Calculated properties

HSE06 predicts that the lead zirconium titanium oxide Pb3Zr2TiO9 (space group P3m1) has a computed Eg^dir of 4.02 eV, a ρ of 7.97 g/cm^3 and a formation energy ΔEcp relative to the most competing phases of 46 meV per atom.
HSE06 gives the bismuth magnesium iodide BiMgI2 (space group R-3m) a computed Eg^dir of 1.03 eV.
HSE06 predicts that thallium pertechnetate (TlTcO4) (space group Pnma) has a computed Eg^dir of 3.46 eV and a computed band gap with SOC of 3.30 eV.
HSE06 gives Na2VO2N (space group Cmc21) a computed Eg^dir of 3.61 eV.
HSE06 gives the lithium gold iodide LiAuI2 (space group C2/c) a computed Eg^dir of 3.75 eV and a computed band gap with SOC of 3.51 eV.
HSE06 gives the lanthanum osmium iodide La2OsI2 (space group R-3m) a computed Eg^dir of 0.67 eV.
HSE06 predicts that the lithium strontium tantalum oxide LiSr3TaO6 (space group R-3c) has a computed Eg^dir of 5.43 eV, a computed band gap with SOC of 5.42 eV, a ρ of 5.85 g/cm^3 and a formation energy ΔEcp relative to the most competing phases of -16 meV per atom.
HSE06 predicts that NaSbSe2 (space group C2/c) has a computed Eg^dir of 1.26 eV, a ρ of 4.55 g/cm^3 and a formation energy ΔEcp relative to the most competing phases of -56 meV per atom. As measured, NaSbSe2 (Fm-3m) has a band gap of 1.3 eV (298 K, approximate). As measured, NaSbSe2 (β, NaCl type, high-temperature modification, Fm-3m) has a density of 4.68 g/cm³ (directly measured, not X-ray density).